Simulation summary

sodium manganese aluminum oxide (NaMn3AlO8) [P2_1], (101)-oriented surface; r²SCAN; surface energy per unit area 0.93 J/m²
calcium palladium titanium oxide (CaPd3Ti4O12) [Im-3], (310)-oriented surface; r²SCAN (remark: may be polar); surface energy per unit area 1.33 J/m²
molybdenum trifluoride (310) surface [Pm-3m]; r2SCAN+U; surface energy per unit area 0.85 J/m²
vanadium indium antimonide (V6InSb) [Pm-3], (211)-oriented surface; r²SCAN; surface energy per unit area 1.92 J/m²